Calculated properties

| crystal | symmetry | system | experiment | functional | remark | result |
|---|---|---|---|---|---|---|
| OsPtO4(010) slab | Cmmm | 6.4 Å thin film | - | MACE-MPA-0 (machine-learned potential) | - | surface energy γ 0.69 J m⁻² |
| yttrium niobate (YNbO4) | P2/c | neutral H in an interstitial position (H_i), 24-atom supercell | - | DFT-PBE | - | cell spin magnetic moment 1 μB |
| rock-salt hafnium monocarbide | Fm-3m | - | - | DFT (LDA) | - | volume per atom 12.0 Å³/atom |
| Mg2GeSiN4 | Pc | neutral Si vacancy (V_Si), 32-atom host supercell, chemical potentials taken from the elemental phases | - | PBEsol+D3(BJ) | doubtful: it includes the strain energy of another functional's geometry | defect formation enthalpy ΔHf 12.20 eV |
| ZrWN2 | P-6m2 | neutral W vacancy (V_W), 32-atom supercell | - | BLYP | - | D(E) averaged from about 0.4 eV below to about 0.4 eV above EF 0.387 states/eV per atom |
| Ru3PtO8 | Cmmm | N replacing O (N_O) (site 2 of 3), 12.5% N-doped | - | DFT (LDA) | doubtful: the average over energy may be far from the value at the Fermi level itself, and can even change the other way | D(E) averaged from about 0.4 eV below to about 0.4 eV above EF 0.531 states/eV per atom |
| LaAlSi | I41md | neutral Al-on-La antisite (Al_La), 30-atom host supercell, chemical potentials taken from the elemental phases | - | DFT (r2SCAN) | - | defect formation enthalpy ΔHf 4.33 eV |
| Mn3S2Se | Immm | (010) surface, 4.9 Å film | - | revPBE | - | vacuum work function 4.26 eV |
| Ni3Ga | - | (111) thin film, approximately 8 Å thick, with Ge on the outermost Ga sites | - | DFT-PBEsol | - | DOS spin polarization near EF -36.23 % |
| Ge3Si11 | R3m | Al replacing Si (Al_Si) (site 1 of 11), 1 out of 33 | - | DFT-PBEsol | - | lattice constant a 3.894 Å; unit-cell edge length c 66.54 Å; avg. dopant–NN distance (4 neighbors) 2.430 Å; ΔV_atom/V_atom 0.627 % |
| InSb | Cmcm | Cd substituting for In (next to 6 Sb), 1 in 12 | - | PET-OMat-S (machine-learned potential) | - | substitution energy E_sub 0.04 eV |
| SrScSn2Si2(010) slab | Amm2 | 4.2 Å thin film | - | DFT-PBEsol | - | vacuum work function 3.29 eV |
| D023-ZrGa3(100) slab | - | 6.0 Å thin film | - | DFT-PBE | - | vacuum work function 4.03 eV |
| CdZn4S5 | I-4m2 | - | - | DFT (LDA) | - | me* 0.15 m_0 |
| Pb3SeTe2(110) slab | I4/mmm | 12.7 Å thin film | - | MACE-MPA-0 (machine-learned potential) | - | surface energy γ 0.11 J m⁻² |
| GeSi3O8(010) slab | Immm | 9.1 Å thin film | - | HSE06@PBE | - | ionization potential 9.16 eV |
| Rh3Al(0001) slab | P63/mmc | 8.6 Å thin film | - | DFT (r2SCAN) | - | vacuum work function 4.74 eV |
| InGaAlAs3(11-20) slab | P3m1 | 8.2 Å thin film | - | HSEsol | - | theoretical smallest valence-to-conduction band gap at the same k-point 1.944 eV |
| GaAlN2 | P3m1 | (11-20) surface, 7.9 Å film | - | HSE06@PBE | - | E_vac − E_CBM 3.29 eV |
| Nb2Cr2CN | P4mm | - | - | WC | - | D(E) averaged from about 0.2 eV below to about 0.2 eV above EF 0.417 states/eV per atom |
| Ba3NBi | P63/mmc | (10-10) surface, 6.7 Å film | - | DFT-PBE | - | theoretical smallest valence-to-conduction band gap at the same k-point 0.429 eV |
| Ga3Al2P4As(010) slab | Cm | 7.8 Å thin film | - | DFT (r2SCAN) | - | ionization potential 5.72 eV |
| TiCoSi | Pnma | - | - | SevenNet-l3i5 (machine-learned potential) | - | volume per atom 12.9 Å³/atom |
| Si4Ge2CSn | P3m1 | - | - | DFT-PBE | - | D(E) averaged from about 0.4 eV below to about 0.4 eV above EF 0.167 states/eV per atom |
| Co | Fm-3m | (110) surface, 6.1 Å film | Co (Fm-3m): mean surface energy 2.282 J/m² (high temperature, near melting point) | SevenNet-0 (machine-learned potential) | - | surface energy γ 2.33 J m⁻² |
| Nb2As3P | Cm | (010) surface, 10.0 Å film | - | DFT (r2SCAN) | - | surface energy γ 1.70 J m⁻² |
| Hf2CO | R-3m | neutral O vacancy (V_O), 28-atom host supercell, chemical potentials taken from the elemental phases | - | DFT-PBEsol | - | defect formation enthalpy ΔHf 4.70 eV |
| Pb3Se2Te(010) slab | P21/m | 6.6 Å thin film | - | DFT-PBEsol | - | E_vac − E_CBM 4.09 eV |
| HfSnO4 | Cmmm | - | - | DFT-PBEsol | - | theoretical energy gap 2.08 eV |
| BaCa5(100) slab | C2/m | 9.8 Å thin film | - | PBE+D4 | doubtful: it includes the strain energy of another functional's geometry | surface energy γ 0.48 J m⁻² |
| chromium tetraboride (CrB4) | Immm | (110) slab, 9.7 Å thin film | - | WC | doubtful: it includes the strain energy of another functional's geometry | surface energy γ 2.60 J m⁻² |
| Zr5Al2C3 | R-3m | neutral Al-on-Zr antisite (Al_Zr) (site 2 of 3), 30-atom supercell | - | DFT-PBEsol | - | average outward movement of the atoms coordinating the defect site -0.009 Å; largest host-atom relaxation distance 0.082 Å |